Relaxed structures from a DFT study of Si3H8 adsorbed on Si-terminated Mo3Si(110) precovered with 3.0 CO per nm²

They can include metastable forms and reference structures, such as a clean host or a free molecule. Learned potentials proposed many of the starting structures, and made any amorphous part.

A slab (C4H8Mo48O4Si27), relaxed in rev-vdW-DF2 with the first 32 atoms held:
91
Lattice="11.9807 0 0 -3.9936 11.2955 0 0 0 27.5" pbc="T T F"
Si 5.99 0 6
Si 9.984 1.412 6
Si 1.997 2.824 6
Si 5.99 4.236 6
Si -1.997 5.648 6
Si 1.997 7.06 6
Si 5.99 8.472 6
Si -1.997 9.884 6
Mo 0.499 0.706 6.865
Mo 3.494 0.706 6.865
Mo -0.499 3.53 6.865
Mo 8.486 3.53 6.865
Mo 4.493 6.354 6.865
Mo 7.488 6.354 6.865
Mo 0.499 9.178 6.865
Mo 3.494 9.178 6.865
Mo 7.987 0.706 7.729
Mo 5.99 2.118 7.729
Mo 3.994 3.53 7.729
Mo 1.997 4.942 7.729
Mo 0 6.354 7.729
Mo -1.997 7.766 7.729
Mo 7.987 9.178 7.729
Mo 5.99 10.589 7.729
Mo 1.498 2.118 8.594
Mo 10.483 2.118 8.594
Mo 6.489 4.942 8.594
Mo 9.485 4.942 8.594
Mo 2.496 7.766 8.594
Mo 5.491 7.766 8.594
Mo -1.498 10.589 8.594
Mo 1.498 10.589 8.594
Si 3.991 1.412 9.431
Si 7.984 2.823 9.434
Si 0.007 4.236 9.422
Si 3.995 5.647 9.435
Si 7.983 7.056 9.424
Si 0 8.457 9.427
Si 3.986 9.887 9.423
Si 7.982 11.293 9.428
Mo 9.424 0.631 10.325
Mo 6.54 0.788 10.329
Mo 5.436 3.45 10.319
Mo 2.554 3.602 10.321
Mo 1.459 6.276 10.322
Mo -1.405 6.403 10.314
Mo -2.558 9.094 10.324
Mo 6.506 9.29 10.313
Mo 1.992 0.698 11.128
Mo 0.012 2.122 11.132
Mo 9.982 3.527 11.147
Mo 5.99 6.365 11.144
Mo 1.995 9.175 11.149
Mo -0.027 10.572 11.102
Mo 7.992 4.939 11.153
Mo 3.995 7.78 11.153
Mo 8.394 7.649 12.029
Mo 7.593 2.223 12.241
Mo 0.402 4.788 12.235
Mo 3.601 5.086 12.249
Mo 4.377 10.498 12.238
Mo 4.406 1.996 12.255
Mo -0.421 7.9 12.27
Mo 7.584 10.712 12.279
Si 5.945 0.028 12.636
Si 10.001 1.373 12.65
Si 2.055 2.878 12.673
Si 5.955 4.155 12.662
Si -1.958 5.737 12.669
Si 1.944 6.997 12.669
Si 6.045 8.56 12.673
Si -2.018 9.857 12.687
H 4.725 2.412 13.971
H 7.422 2.284 14.058
H 4.519 10.401 14.05
C 0.376 4.781 14.26
C 3.602 5.052 14.271
C -0.555 7.894 14.291
C 7.533 10.576 14.296
Si 7.922 0.684 14.397
H -0.849 11.268 14.543
Si 4.1 1.107 14.836
H 9.107 0.981 15.28
O 0.347 4.758 15.415
O 3.619 5.042 15.428
O -0.6 7.908 15.446
O 7.504 10.528 15.451
Si 6.066 0.249 15.825
H 3.395 2.021 15.795
H 1.961 10.057 15.96
H 6.33 0.828 17.183

A slab (C4H8Mo48O4Si27), relaxed in rev-vdW-DF2 with the first 32 atoms held:
91
Lattice="11.9807 0 0 -3.9936 11.2955 0 0 0 27.5" pbc="T T F"
Si 5.99 0 6
Si 9.984 1.412 6
Si 1.997 2.824 6
Si 5.99 4.236 6
Si -1.997 5.648 6
Si 1.997 7.06 6
Si 5.99 8.472 6
Si -1.997 9.884 6
Mo 0.499 0.706 6.865
Mo 3.494 0.706 6.865
Mo -0.499 3.53 6.865
Mo 8.486 3.53 6.865
Mo 4.493 6.354 6.865
Mo 7.488 6.354 6.865
Mo 0.499 9.178 6.865
Mo 3.494 9.178 6.865
Mo 7.987 0.706 7.729
Mo 5.99 2.118 7.729
Mo 3.994 3.53 7.729
Mo 1.997 4.942 7.729
Mo 0 6.354 7.729
Mo -1.997 7.766 7.729
Mo 7.987 9.178 7.729
Mo 5.99 10.589 7.729
Mo 1.498 2.118 8.594
Mo 10.483 2.118 8.594
Mo 6.489 4.942 8.594
Mo 9.485 4.942 8.594
Mo 2.496 7.766 8.594
Mo 5.491 7.766 8.594
Mo -1.498 10.589 8.594
Mo 1.498 10.589 8.594
Si 11.976 0.006 9.423
Si 3.995 1.413 9.432
Si 7.986 2.822 9.434
Si 0.005 4.245 9.428
Si 4.003 5.646 9.427
Si 7.987 7.063 9.431
Si 0.002 8.467 9.422
Si 3.994 9.886 9.431
Mo 9.433 0.625 10.326
Mo 6.545 0.784 10.329
Mo 5.439 3.447 10.325
Mo 2.557 3.602 10.316
Mo 1.485 6.251 10.315
Mo -1.442 6.433 10.318
Mo -2.595 9.125 10.312
Mo 6.535 9.26 10.319
Mo 1.997 0.712 11.132
Mo 0.018 2.14 11.13
Mo 9.984 3.537 11.146
Mo 2.005 9.169 11.142
Mo -0.026 10.577 11.111
Mo 7.986 4.941 11.151
Mo 5.997 6.359 11.15
Mo 4.003 7.773 11.153
Mo -0.411 7.892 12.027
Mo 4.403 1.993 12.237
Mo 3.612 5.082 12.24
Mo 4.393 10.493 12.243
Mo 7.588 10.745 12.243
Mo 7.592 2.213 12.252
Mo 0.404 4.827 12.271
Mo 8.403 7.639 12.272
Si 5.961 0.027 12.632
Si 10 1.392 12.643
Si 2.048 2.902 12.672
Si 5.967 4.156 12.669
Si -1.965 5.696 12.67
Si 1.934 6.998 12.671
Si 6.039 8.561 12.673
Si -2.03 9.808 12.67
H 4.651 2.376 14.004
H 7.415 2.285 14.067
H 4.549 10.413 14.055
C 0.39 4.95 14.292
C 3.629 5.077 14.262
C 8.539 7.655 14.293
C 7.582 10.73 14.263
Si 7.946 0.691 14.397
H 3.146 0.116 14.595
Si 4.146 1.167 14.967
H 9.127 0.996 15.282
O 0.379 4.988 15.448
O 3.657 5.085 15.419
O 8.587 7.651 15.448
O 7.589 10.738 15.42
Si 6.119 0.232 15.848
H 3.488 2.11 15.929
H 1.957 10.041 15.932
H 6.402 0.755 17.224

A slab (C4H8Mo48O4Si27), relaxed in rev-vdW-DF2 with the first 32 atoms held:
91
Lattice="11.9807 0 0 -3.9936 11.2955 0 0 0 27.5" pbc="T T F"
Si 5.99 0 6
Si 9.984 1.412 6
Si 1.997 2.824 6
Si 5.99 4.236 6
Si -1.997 5.648 6
Si 1.997 7.06 6
Si 5.99 8.472 6
Si -1.997 9.884 6
Mo 0.499 0.706 6.865
Mo 3.494 0.706 6.865
Mo -0.499 3.53 6.865
Mo 8.486 3.53 6.865
Mo 4.493 6.354 6.865
Mo 7.488 6.354 6.865
Mo 0.499 9.178 6.865
Mo 3.494 9.178 6.865
Mo 7.987 0.706 7.729
Mo 5.99 2.118 7.729
Mo 3.994 3.53 7.729
Mo 1.997 4.942 7.729
Mo 0 6.354 7.729
Mo -1.997 7.766 7.729
Mo 7.987 9.178 7.729
Mo 5.99 10.589 7.729
Mo 1.498 2.118 8.594
Mo 10.483 2.118 8.594
Mo 6.489 4.942 8.594
Mo 9.485 4.942 8.594
Mo 2.496 7.766 8.594
Mo 5.491 7.766 8.594
Mo -1.498 10.589 8.594
Mo 1.498 10.589 8.594
Si 3.994 1.426 9.427
Si 7.991 2.828 9.423
Si -0.002 4.237 9.435
Si 3.987 5.648 9.422
Si 7.99 7.061 9.433
Si 0.002 8.472 9.431
Si 3.999 9.886 9.428
Si -3.986 11.293 9.423
Mo 9.468 0.594 10.313
Mo 6.551 0.79 10.324
Mo 5.398 3.481 10.314
Mo 2.534 3.607 10.322
Mo 1.439 6.283 10.321
Mo -1.443 6.434 10.319
Mo -2.547 9.096 10.329
Mo 6.55 9.253 10.325
Mo 9.984 3.519 11.144
Mo 5.992 6.357 11.147
Mo 3.981 7.762 11.132
Mo 2.001 9.186 11.127
Mo 0.026 10.608 11.102
Mo 1.998 0.709 11.15
Mo -0.002 2.104 11.153
Mo 7.982 4.945 11.152
Mo 7.58 2.236 12.029
Mo 0.391 4.799 12.249
Mo 3.591 5.097 12.235
Mo 8.381 7.661 12.241
Mo 7.603 10.682 12.238
Mo 4.413 1.984 12.27
Mo -0.413 7.889 12.254
Mo 4.395 10.468 12.278
Si 5.973 8.512 12.65
Si -1.953 9.856 12.636
Si 6.01 0.028 12.686
Si 9.928 1.324 12.673
Si 2.049 2.887 12.67
Si 5.951 4.147 12.669
Si -1.962 5.73 12.662
Si 1.938 7.007 12.672
H -0.729 7.47 13.969
H 8.553 7.599 14.057
H 7.462 10.777 14.051
C 4.547 1.993 14.291
C 0.383 4.846 14.271
C 3.611 5.106 14.26
C 4.431 10.606 14.296
Si 8.053 9.199 14.398
H 0.848 9.912 14.54
Si -0.107 8.779 14.836
H 6.868 8.901 15.281
O 4.591 1.981 15.447
O 0.362 4.863 15.427
O 3.637 5.131 15.415
O 4.449 10.654 15.451
H 0.599 7.865 15.795
Si -2.072 9.637 15.823
H -1.956 11.126 15.954
H -2.336 9.063 17.183

A slab (C4H8Mo48O4Si27), relaxed in rev-vdW-DF2 with the first 32 atoms held:
91
Lattice="11.9807 0 0 -3.9936 11.2955 0 0 0 27.5" pbc="T T F"
Si 5.99 0 6
Si 9.984 1.412 6
Si 1.997 2.824 6
Si 5.99 4.236 6
Si -1.997 5.648 6
Si 1.997 7.06 6
Si 5.99 8.472 6
Si -1.997 9.884 6
Mo 0.499 0.706 6.865
Mo 3.494 0.706 6.865
Mo -0.499 3.53 6.865
Mo 8.486 3.53 6.865
Mo 4.493 6.354 6.865
Mo 7.488 6.354 6.865
Mo 0.499 9.178 6.865
Mo 3.494 9.178 6.865
Mo 7.987 0.706 7.729
Mo 5.99 2.118 7.729
Mo 3.994 3.53 7.729
Mo 1.997 4.942 7.729
Mo 0 6.354 7.729
Mo -1.997 7.766 7.729
Mo 7.987 9.178 7.729
Mo 5.99 10.589 7.729
Mo 1.498 2.118 8.594
Mo 10.483 2.118 8.594
Mo 6.489 4.942 8.594
Mo 9.485 4.942 8.594
Mo 2.496 7.766 8.594
Mo 5.491 7.766 8.594
Mo -1.498 10.589 8.594
Mo 1.498 10.589 8.594
Si 4.001 1.42 9.439
Si 7.984 2.828 9.441
Si -0.001 4.229 9.422
Si 3.996 5.644 9.444
Si 7.99 7.062 9.421
Si -0.008 8.469 9.428
Si 3.99 9.884 9.419
Si -3.993 11.293 9.43
Mo 9.439 0.628 10.312
Mo 6.554 0.785 10.315
Mo 2.548 3.607 10.319
Mo 1.435 6.282 10.31
Mo -1.408 6.405 10.316
Mo -2.551 9.1 10.321
Mo 6.51 9.284 10.315
Mo 5.429 3.448 10.35
Mo 1.994 0.705 11.147
Mo 0.004 2.11 11.14
Mo 8.01 4.958 11.137
Mo 6.001 6.389 11.127
Mo 3.99 7.769 11.143
Mo 1.985 9.172 11.127
Mo -0.007 10.588 11.14
Mo 9.983 3.522 11.152
Mo 8.394 7.639 12.032
Mo 4.379 1.927 12.245
Mo 7.602 2.251 12.238
Mo 0.403 4.799 12.239
Mo 3.583 5.122 12.214
Mo 4.386 10.451 12.235
Mo -0.429 7.901 12.282
Mo 7.585 10.709 12.282
Si 6.032 0.026 12.623
Si 5.996 4.251 12.646
Si 1.921 7.013 12.647
Si 9.954 1.335 12.66
Si 2.04 2.899 12.656
Si -1.955 5.736 12.678
Si 6.06 8.544 12.676
Si -2.029 9.845 12.671
H 3.234 5.493 13.946
H 3.804 1.76 14.023
H 7.888 1.936 13.987
C 0.439 4.824 14.257
C -0.577 7.9 14.298
C 4.372 10.478 14.25
C 7.608 10.574 14.3
Si 6.694 3.041 14.577
Si 4.75 4.962 14.562
Si 5.003 1.524 15.08
H 5.302 6.227 15.133
H 5.404 0.097 15.281
O 0.461 4.823 15.415
O 4.343 10.49 15.409
O -0.623 7.913 15.454
O 7.622 10.533 15.456
H 7.594 3.623 15.627
H 4.113 4.154 15.647
H 4.117 1.905 16.226

A slab (C4H8Mo48O4Si27), relaxed in rev-vdW-DF2 with the first 32 atoms held:
91
Lattice="11.9807 0 0 -3.9936 11.2955 0 0 0 27.5" pbc="T T F"
Si 5.99 0 6
Si 9.984 1.412 6
Si 1.997 2.824 6
Si 5.99 4.236 6
Si -1.997 5.648 6
Si 1.997 7.06 6
Si 5.99 8.472 6
Si -1.997 9.884 6
Mo 0.499 0.706 6.865
Mo 3.494 0.706 6.865
Mo -0.499 3.53 6.865
Mo 8.486 3.53 6.865
Mo 4.493 6.354 6.865
Mo 7.488 6.354 6.865
Mo 0.499 9.178 6.865
Mo 3.494 9.178 6.865
Mo 7.987 0.706 7.729
Mo 5.99 2.118 7.729
Mo 3.994 3.53 7.729
Mo 1.997 4.942 7.729
Mo 0 6.354 7.729
Mo -1.997 7.766 7.729
Mo 7.987 9.178 7.729
Mo 5.99 10.589 7.729
Mo 1.498 2.118 8.594
Mo 10.483 2.118 8.594
Mo 6.489 4.942 8.594
Mo 9.485 4.942 8.594
Mo 2.496 7.766 8.594
Mo 5.491 7.766 8.594
Mo -1.498 10.589 8.594
Mo 1.498 10.589 8.594
Si -0.004 0.013 9.428
Si 3.995 1.403 9.438
Si 7.985 2.833 9.438
Si 0.004 4.222 9.428
Si 4.003 5.644 9.437
Si 7.975 7.058 9.425
Si 0.013 8.474 9.426
Si 3.984 9.888 9.437
Mo 9.388 0.657 10.312
Mo 6.529 0.78 10.32
Mo 5.451 3.455 10.32
Mo 2.592 3.579 10.313
Mo 1.471 6.245 10.317
Mo -1.432 6.446 10.313
Mo -2.562 9.085 10.313
Mo 6.516 9.286 10.317
Mo 1.987 0.684 11.148
Mo 9.993 3.552 11.148
Mo 3.993 7.765 11.148
Mo 0 2.118 11.157
Mo 8.005 4.972 11.151
Mo 6 6.373 11.16
Mo 1.988 9.157 11.161
Mo -0.017 10.559 11.152
Mo 0.439 4.849 12.069
Mo 8.442 7.716 12.116
Mo -0.455 7.815 12.116
Mo 7.549 10.684 12.068
Mo 4.393 1.967 12.232
Mo 7.585 2.267 12.235
Mo 3.592 5.072 12.266
Mo 4.397 10.458 12.263
Si 6.033 0.056 12.666
Si 9.939 1.331 12.661
Si 2.04 2.905 12.659
Si 5.949 4.179 12.663
Si -1.949 5.717 12.688
Si 1.945 6.999 12.685
Si 6.043 8.531 12.683
Si -2.044 9.814 12.688
C 4.339 1.966 14.251
C 7.607 2.273 14.256
C 3.492 5.082 14.29
C 4.53 10.433 14.281
O 4.288 1.953 15.406
O 7.634 2.292 15.412
O 3.46 5.098 15.445
O 4.586 10.405 15.436
H 6.033 0.011 16.81
H 6.011 3.616 17.532
H 9.373 1.308 17.685
Si 6.318 0.498 18.197
H 3.96 2.663 18.417
Si 5.449 2.653 18.525
H 5.166 10.343 18.543
Si 8.622 0.437 18.638
H 1.641 10.859 19.148
H 5.826 3.118 19.895
H 8.862 0.943 20.023

A slab (C4H8Mo48O4Si27), relaxed in rev-vdW-DF2 with the first 32 atoms held:
91
Lattice="11.9807 0 0 -3.9936 11.2955 0 0 0 27.5" pbc="T T F"
Si 5.99 0 6
Si 9.984 1.412 6
Si 1.997 2.824 6
Si 5.99 4.236 6
Si -1.997 5.648 6
Si 1.997 7.06 6
Si 5.99 8.472 6
Si -1.997 9.884 6
Mo 0.499 0.706 6.865
Mo 3.494 0.706 6.865
Mo -0.499 3.53 6.865
Mo 8.486 3.53 6.865
Mo 4.493 6.354 6.865
Mo 7.488 6.354 6.865
Mo 0.499 9.178 6.865
Mo 3.494 9.178 6.865
Mo 7.987 0.706 7.729
Mo 5.99 2.118 7.729
Mo 3.994 3.53 7.729
Mo 1.997 4.942 7.729
Mo 0 6.354 7.729
Mo -1.997 7.766 7.729
Mo 7.987 9.178 7.729
Mo 5.99 10.589 7.729
Mo 1.498 2.118 8.594
Mo 10.483 2.118 8.594
Mo 6.489 4.942 8.594
Mo 9.485 4.942 8.594
Mo 2.496 7.766 8.594
Mo 5.491 7.766 8.594
Mo -1.498 10.589 8.594
Mo 1.498 10.589 8.594
Si 0.008 0.003 9.426
Si 3.991 1.402 9.428
Si 7.991 2.834 9.428
Si -0.009 4.233 9.427
Si 3.986 5.651 9.428
Si 7.981 7.06 9.438
Si 0.006 8.471 9.438
Si 4.001 9.879 9.428
Mo 9.427 0.616 10.31
Mo 6.579 0.773 10.317
Mo 5.403 3.463 10.317
Mo 2.554 3.621 10.311
Mo 1.434 6.28 10.327
Mo -1.474 6.45 10.314
Mo -2.52 9.08 10.314
Mo 6.553 9.251 10.327
Mo 2.007 0.706 11.149
Mo 0 2.118 11.138
Mo 9.974 3.53 11.15
Mo 7.971 4.939 11.16
Mo 5.976 6.342 11.155
Mo 3.994 7.765 11.157
Mo 2.012 9.189 11.154
Mo 0.018 10.594 11.158
Mo 0.41 4.825 12.036
Mo 7.579 10.706 12.034
Mo 4.44 2.029 12.073
Mo 7.541 2.205 12.074
Mo 3.559 5.06 12.296
Mo 8.388 7.652 12.268
Mo -0.398 7.881 12.264
Mo 4.427 10.472 12.294
Si 6.037 0.068 12.693
Si 9.931 1.336 12.662
Si 2.049 2.898 12.664
Si 5.943 4.167 12.693
Si -1.938 5.718 12.675
Si 1.97 7.017 12.683
Si 6.018 8.515 12.683
Si -2.052 9.814 12.67
C 3.47 4.938 14.318
C 8.362 7.738 14.29
C -0.365 7.809 14.286
C 4.504 10.593 14.315
O -0.346 7.796 15.441
O 8.346 7.762 15.446
O 3.434 4.892 15.472
O 4.528 10.638 15.469
H 11.029 1.672 16.13
H 1.217 2.744 16.259
Si -0.109 2.605 16.941
H -0.773 3.945 16.948
H 0.972 0.501 19.026
Si 0.183 1.771 19.122
H 10.825 1.437 19.704
H 2.564 3.743 19.905
Si 1.296 3.275 20.54
H 0.429 4.461 20.807
H 1.628 2.619 21.84

A slab (C4H8Mo48O4Si27), relaxed in rev-vdW-DF2 with the first 32 atoms held:
91
Lattice="11.9807 0 0 -3.9936 11.2955 0 0 0 27.5" pbc="T T F"
Si 5.99 0 6
Si 9.984 1.412 6
Si 1.997 2.824 6
Si 5.99 4.236 6
Si -1.997 5.648 6
Si 1.997 7.06 6
Si 5.99 8.472 6
Si -1.997 9.884 6
Mo 0.499 0.706 6.865
Mo 3.494 0.706 6.865
Mo -0.499 3.53 6.865
Mo 8.486 3.53 6.865
Mo 4.493 6.354 6.865
Mo 7.488 6.354 6.865
Mo 0.499 9.178 6.865
Mo 3.494 9.178 6.865
Mo 7.987 0.706 7.729
Mo 5.99 2.118 7.729
Mo 3.994 3.53 7.729
Mo 1.997 4.942 7.729
Mo 0 6.354 7.729
Mo -1.997 7.766 7.729
Mo 7.987 9.178 7.729
Mo 5.99 10.589 7.729
Mo 1.498 2.118 8.594
Mo 10.483 2.118 8.594
Mo 6.489 4.942 8.594
Mo 9.485 4.942 8.594
Mo 2.496 7.766 8.594
Mo 5.491 7.766 8.594
Mo -1.498 10.589 8.594
Mo 1.498 10.589 8.594
Si 0.014 0.001 9.429
Si 3.98 1.411 9.429
Si 7.985 2.836 9.426
Si -0.009 4.234 9.438
Si 3.987 5.655 9.438
Si 7.994 7.052 9.438
Si 0.009 8.473 9.438
Si 3.996 9.871 9.426
Mo 9.42 0.614 10.313
Mo 6.554 0.799 10.313
Mo 5.397 3.469 10.318
Mo 2.51 3.637 10.313
Mo 1.44 6.291 10.323
Mo -1.44 6.416 10.323
Mo -2.51 9.07 10.313
Mo 6.584 9.239 10.317
Mo -0.017 2.103 11.15
Mo 0.017 10.605 11.149
Mo 1.997 0.706 11.156
Mo 9.961 3.503 11.152
Mo 7.97 4.925 11.162
Mo 5.99 6.353 11.151
Mo 4.01 7.781 11.162
Mo 2.019 9.204 11.152
Mo 4.426 2.03 12.07
Mo 7.52 2.176 12.117
Mo 4.462 10.531 12.117
Mo 7.556 10.678 12.069
Mo 0.391 4.799 12.237
Mo -0.391 7.908 12.237
Mo 3.585 5.077 12.266
Mo 8.395 7.63 12.266
Si 6.04 0.069 12.688
Si 9.935 1.343 12.689
Si 2.059 2.893 12.662
Si 5.95 4.166 12.689
Si -1.96 5.704 12.666
Si 1.96 7.003 12.667
Si 6.03 8.541 12.687
Si -2.059 9.815 12.661
C 0.377 4.775 14.261
C 3.626 4.985 14.289
C 8.347 7.725 14.287
C -0.391 7.93 14.261
O 0.36 4.745 15.416
O 3.652 4.957 15.445
O 8.315 7.755 15.443
O -0.381 7.958 15.416
H 6.355 5.77 16.876
H 7.331 3.65 17.494
Si 6.875 4.973 18.034
H -2.173 6.273 18.046
H 4.027 3.857 18.992
Si 8.691 6.084 19.019
H 8.253 7.421 19.519
Si 5.156 4.627 19.592
H 4.638 5.942 20.073
H 9.192 5.285 20.177
H 5.684 3.869 20.765

A slab (C4Mo48O4Si24), relaxed in rev-vdW-DF2 with the first 32 atoms held:
80
Lattice="11.9807 0 0 -3.9936 11.2955 0 0 0 27.5" pbc="T T F"
Si 5.99 0 6
Si 9.984 1.412 6
Si 1.997 2.824 6
Si 5.99 4.236 6
Si -1.997 5.648 6
Si 1.997 7.06 6
Si 5.99 8.472 6
Si -1.997 9.884 6
Mo 0.499 0.706 6.865
Mo 3.494 0.706 6.865
Mo -0.499 3.53 6.865
Mo 8.486 3.53 6.865
Mo 4.493 6.354 6.865
Mo 7.488 6.354 6.865
Mo 0.499 9.178 6.865
Mo 3.494 9.178 6.865
Mo 7.987 0.706 7.729
Mo 5.99 2.118 7.729
Mo 3.994 3.53 7.729
Mo 1.997 4.942 7.729
Mo 0 6.354 7.729
Mo -1.997 7.766 7.729
Mo 7.987 9.178 7.729
Mo 5.99 10.589 7.729
Mo 1.498 2.118 8.594
Mo 10.483 2.118 8.594
Mo 6.489 4.942 8.594
Mo 9.485 4.942 8.594
Mo 2.496 7.766 8.594
Mo 5.491 7.766 8.594
Mo -1.498 10.589 8.594
Mo 1.498 10.589 8.594
Si 0.003 0.01 9.42
Si 3.993 1.414 9.445
Si 7.987 2.838 9.431
Si 0.007 4.231 9.436
Si 4 5.655 9.431
Si 7.984 7.052 9.435
Si 0.014 8.473 9.43
Si 3.987 9.889 9.434
Mo 9.418 0.623 10.307
Mo 6.532 0.789 10.322
Mo 5.403 3.482 10.314
Mo 2.549 3.597 10.32
Mo 1.48 6.248 10.312
Mo -1.407 6.415 10.316
Mo -2.559 9.084 10.313
Mo 6.524 9.278 10.316
Mo 9.989 3.53 11.144
Mo 4.003 7.785 11.149
Mo 1.991 0.689 11.154
Mo -0.006 2.107 11.154
Mo 7.995 4.959 11.156
Mo 6.004 6.38 11.156
Mo 1.997 9.173 11.159
Mo -0.011 10.579 11.15
Mo 7.565 2.237 12.036
Mo 8.449 7.712 12.121
Mo -0.439 7.849 12.079
Mo 7.549 10.676 12.064
Mo 3.599 5.091 12.227
Mo 4.413 1.991 12.274
Mo 0.406 4.8 12.254
Mo 4.398 10.478 12.281
Si 6.021 0.048 12.677
Si 9.922 1.338 12.665
Si 2.051 2.883 12.667
Si 5.958 4.161 12.664
Si -1.96 5.724 12.682
Si 1.931 6.994 12.664
Si 6.046 8.538 12.69
Si -2.039 9.818 12.686
C 4.52 2.011 14.296
C 0.361 4.888 14.278
C 3.616 5.135 14.252
C 4.485 10.556 14.306
O 0.333 4.912 15.433
O 3.636 5.172 15.407
O 4.556 2.011 15.451
O 4.519 10.576 15.461
